a free-standing (111) film of 5 cation layers cut from polar orthorhombic (Pca21) Hf0.5Zr0.5O2, polar axis c, Hf and Zr in alternate planes, with 6 H2O taken up on each face per 45 Å² cell by one-shot HSE06 on r2SCAN+rVV10 orbitals and geometries (remark: this method missed its lab check; some molecules are loosely bound and turn easily; sensitive to the arrangement of H; the k-mesh can miss a band edge) => ionization energy from the bulk VBM at the positive polar surface 5.79 eV, ionisation potential from the bulk valence band maximum at the negatively polarised face 8.55 eV
the gas-phase reaction NHCHCHNH → NHCHCN + H2 by transition-state theory on CCSD(T)//PBE0-D3(BJ) with Lindemann falloff (remark: the same calculation in ωB97M-V missed its lab check on main-group rates) => log10(k/s⁻¹) at 300 °C and 100 Pa N$_2$ -23.0
homogeneous gas-phase silylation step MoOCl$_3$ + SiH$_4$ → MoO(SiH$_3$)Cl$_2$ + HCl by ωB97X-D3(BJ) => Mo–Cl interatomic distance for the bond that reacts in the first reactant 2.24 Å, Mo-Cl Mayer BO (reacting bond, reactant 1) 1.09, Mo partial charge in the first reactant (Hirshfeld scheme) 0.76 e, second reactant's reacting H–Si bond length 1.48 Å, MBO of the reacting H–Si bond in reactant 2 0.96
baddeleyite-type hafnium oxide, complex formed by substitutional fluorine on the oxygen site and a hydrogen interstitial defect, O site with Hf coordination number 3 and average bond distance 2.08 Å, supercell moment 1 μB for charge +1, 0 μB for charge 0, metastable atomic arrangement for charge +1 by HSE06 + one-dimensional multiphonon theory (remark: one charge is never the lowest (negative U); one vibration describes it poorly; other routes probably dominate; depends on where the coupling is taken; such values missed their lab check badly, and real capture can be far faster) => direct NMP electron capture cross section, 300 K, charge state +1 8.6e-16 cm², direct NMP electron capture cross section, 150 K, charge state +1 3.5e-16 cm², direct NMP electron capture cross section, 450 K, charge state +1 2.1e-15 cm², direct multiphonon rate coefficient for electron capture at T = 300 K into the defect with initial charge q = +1 8e-09 cm³/s, apparent activation energy for thermally activated electron capture, from σ$_n$(T) near 300 K, capture at charge +1 0.05 eV
CH$_2$OH adsorption on Si-terminated MnP-type RhSi(011), axes ordered b < a < c by rev-vdW-DF2 => minimum bond length from adsorbed-species carbon to surface silicon 1.93 Å, longest intra-adsorbate C-H bond length 1.11 Å, d_C–O of the adsorbed species 1.43 Å, d_O–H of the adsorbed species 0.98 Å
SiCl$_4$ adsorbed on GaAs(110) with one OH on each top Ga and one H on each top As, not dissociated, surface concentration 0.74E14 cm-2 by rev-vdW-DF2//r2SCAN+rVV10 (remark: not checked against measurements; the surface is metastable, as it has a lower form; at best metastable, as a reacted form is lower in r2SCAN+rVV10) => E$_{ads}$ (negative for stable adsorption) -0.47 eV
the gas-phase dissociation HfCp(OH)⁺ → Hf(OH) + Cp⁺ by ωB97M-V//ωB97X-D3(BJ) (remark: not checked against measurements) => D(0 K) 6.53 eV
HfO$_2$:Al (Pca2₁, 12.5% cation-site substitution, 3.12% of O sites vacant for charge balance), single-domain (001) epitaxial film at -2% in-plane biaxial strain, single Hf$_{28}$Al$_4$O$_{62}$ SQS, 1 ∥ long axis, 3 ∥ polarization defined relative to the fluorite phase by r2SCAN+rVV10 (remark: not checked against measurements; a more distorted form of the stress-free polar phase is lower) => elastic constant C$_{44}$ 88 GPa, elastic constant C$_{55}$ 55 GPa, elastic constant C$_{66}$ 121 GPa
amorphous 5:1:6 indium-gallium-zinc oxide, Zn atom (bonded to 4 O; 3.77 Å from the defect) at an O vacancy (charge 0; the missing O was bonded to 2 In and 2 Zn; nearest metals Zn at 1.7 Å, In at 1.8 Å, In at 2.0 Å, Zn at 2.4 Å and Zn at 3.1 Å) by LAK on r2SCAN geometries (remark: such values missed their lab check; a learned potential made the glass) => ⁶⁷Zn quadrupole coupling constant (C_Q) 15.2 MHz
CHNH$_2$* decomposition to CHNH* + H* on the Si termination of C49-TiSi$_2$(021) in the a < c < b cell setting by optB88-vdW//rev-vdW-DF2 (remark: not checked against measurements) => Δ$_r$E for separately adsorbed species -0.31 eV
β-Si$_3$N$_4$(0001) termination carrying 6.0 NH$_2$ + 6.0 NH per nm², F atom (in F5H5HfN3W; bonded to W; accepting an H bond from N; one of 3 alike) of the adsorbed product of the step Hf-N-H* + WF6 → Hf-N-WF5* + HF (earlier: HfCl4 binds at N-H and loses Cl as HCl, then NH3 replaces the grafted group's Cl with NH2, releasing HCl (three times)), θ = 0.67 nm⁻² by r2SCAN ΔSCF on r2SCAN+rVV10 geometries (remark: its lab check passed, but had no case like this; the product may have lower forms) => F 1s binding energy (referenced to the vacuum level of the adsorbate-free surface, calibrated to one measured line) 689.05 eV
gaseous GeHMeCl2, name: dichloro(methyl)germane by ωB97X-D3(BJ) => vibrational zero-point energy 1.309 eV, lowest harmonic vibrational frequency 131 cm⁻¹, largest harmonic wavenumber 3181 cm⁻¹